Calculated properties

[DFT (PBEsol)] FeIr7 (I4/mmm), Mn substituting for Fe, 1 in 4: energy of substitution = -0.41 eV
[DFT (PBEsol)] CrIr7 (Fm-3m), Ni_Cr defect, site fraction 1/4: energy of substitution = 0.63 eV